DFT results

HISS run on Zn_Hf near the a-HfO2/a-InGa3Zn2O8 interface, 0.9 Å into the amorphous HfO2 from interface 2, at a site bonded to 6 O (remark: one site in one model; involves a charge at which the stack's own anions bond to each other; the same calculation in HSE06 missed its lab check) finished: transition level above valence band of amorphous InGa3Zn2O8 (0/-2) = 2.25 eV